DFT results

crystal, case, method, ionization energy [eV]
NiS2, "platinum substitutional on nickel (PtNi) in a sheet, 1 in 8", TASK, 5.30